Simulation summary

Formula & Symmetry & Functional & Net moment [μB per atom] \\
\hline
CuAl8 & I4/mmm & r²SCAN & 0.00 \\
LuScSi & I4/mmm & r²SCAN & 0.22 \\
Zn15NiW8O32 & P1 & r2SCAN+U & 0.00 \\
Sr2Ir3O8 & C2/m & r²SCAN & 0.00 \\